Calculated properties

Formula	Space group	Functional	Result
Zn2Pd5	C2/c	r²SCAN	interband imaginary permittivity ε″ at 3 eV 11; interband imaginary permittivity ε″ at 5 eV 5.8
AgPtCa	Imma	r²SCAN	interband imaginary permittivity ε″ at 0.5 eV 24; interband imaginary permittivity ε″ at 0.75 eV 48; interband imaginary permittivity ε″ at 1 eV 53; interband imaginary permittivity ε″ at 1.25 eV 26; interband imaginary permittivity ε″ at 1.5 eV 21; interband imaginary permittivity ε″ at 2 eV 12
E-type Yb2S3	-	r²SCAN	interband imaginary permittivity ε″ at 0.5 eV 24; interband imaginary permittivity ε″ at 0.75 eV 14; interband imaginary permittivity ε″ at 1 eV 6.8; interband imaginary permittivity ε″ at 1.25 eV 4.5; interband imaginary permittivity ε″ at 1.5 eV 3.2; interband imaginary permittivity ε″ at 2 eV 1.3
Ag2CaGe2	P4/nmm	r²SCAN	interband imaginary permittivity ε″ at 3 eV 9.5; interband imaginary permittivity ε″ at 5 eV 5.6